{"compound": "Al4NiY3", "space_group": "Im-3m, #229", "method": "DFT-LDA", "remark": "doubtful: the cell and its end members may not have kept one structure", "energy of mixing from YAl and NiAl in the Pm-3m structure [meV/atom]": 320.8}